Bi2 S1 Sc6 Se11 in Pm / r2SCAN / formation energy: -1.54 eV/atom
Si1 Sn2 Ti3 Zr3 in P-62m / PET-MAD-S 1.6 (machine-learned potential) / formation energy: -0.66 eV/atom
Ge1 In2 Te1 in I-42d / PET-OMat-S+D3(BJ) (machine-learned potential) / formation energy: -0.10 eV/atom
NiSnSb in R-3m / PBEsol / formation energy: -0.16 eV/atom
Rh2 W1 in I41/amd / LDA (remark: doubtful: it includes the strain energy of another functional's geometry) / formation energy: -0.19 eV/atom
Cr3 Ru4 V1 in Im-3m / RPA@PBEsol (remark: doubtful: it includes the strain energy of another functional's geometry) / formation energy: 0.01 eV/atom
Hf1 Se8 Ta1 Ti2 in C2/m / LDA (remark: doubtful: it includes the strain energy of another functional's geometry) / formation energy: -1.12 eV/atom
La2Mn2CGe2 in C2/m / MACE-MPA-0 (machine-learned potential) / formation energy: -0.55 eV/atom
Co2 Mo1 Si3 Ti3 in Amm2 / LDA (remark: doubtful: it includes the strain energy of another functional's geometry) / formation energy: -0.81 eV/atom
Cu2 Ni1 Pd3 Sn2 in Pmmm / PBEsol / formation energy: -0.30 eV/atom
MoGe2 in P6222 / MACE-MPA-0 (machine-learned potential) / formation energy: -0.13 eV/atom
Ag1 Cu1 Mg1 in P4/nmm / r²SCAN+SOC / formation energy: -0.07 eV/atom
Sc4 Y1 in I4/mmm / rev-vdW-DF2 (remark: doubtful: it includes the strain energy of another functional's geometry) / formation energy: 0.07 eV/atom
Mg1 O8 Sn6 Zn1, isolated sheet / LAK (remark: doubtful: it includes the strain energy of another functional's geometry) / formation energy: -1.55 eV/atom
Mg2CdHgSe4 in I-4 / r2SCAN / formation energy: -0.98 eV/atom
La3Bi7 in Cmmm / LDA (remark: doubtful: it includes the strain energy of another functional's geometry) / formation energy: -0.65 eV/atom